Calculated properties

formula  symmetry  method  result
LaAuSi  P-6m2  r2SCAN meta-GGA  electrons per atom (filled shells, Si 3p) 3.2; band centre from the Fermi level (filled shells, Si 3p) -2.41 eV
ScZr₂Rh₂  Cmcm  r2SCAN meta-GGA  electrons per atom (filled shells, Sc 3d) 1.7; band centre from the Fermi level (filled shells, Sc 3d) -2.24 eV; electrons per atom (filled shells, Zr 4d) 3.0; band centre from the Fermi level (filled shells, Zr 4d) -2.36 eV; electrons per atom (filled shells, Rh 4d) 8.3; band centre from the Fermi level (filled shells, Rh 4d) -3.11 eV
Ba₂NiTeO₆  R-3m  r2SCAN+U  electrons per atom (filled shells, Ba 5p) 5.9; band centre from the valence band top (filled shells, Ba 5p) -10.63 eV; electrons per atom (filled shells, Ni 3d) 8.2; band centre from the valence band top (filled shells, Ni 3d) -2.69 eV; electrons per atom (filled shells, Te 5s) 0.7; band centre from the valence band top (filled shells, Te 5s) -9.10 eV
CsBSe2  C2/c  r2SCAN+rVV10  electrons per atom (filled shells, Cs 5p) 6.0; band centre from the valence band top (filled shells, Cs 5p) -8.40 eV; electrons per atom (filled shells, B 2p) 2.3; electrons per atom (filled shells, Se 4p) 4.5; band centre from the valence band top (filled shells, Se 4p) -2.35 eV